Simulation summary

formula	space group	functional	diffusion Monte Carlo correction to the cohesive energy [eV atom⁻¹]
AlAsO4	P3121	diffusion Monte Carlo on cohesion (with LDA's fixed nodes, against r2SCAN+rVV10)	-0.03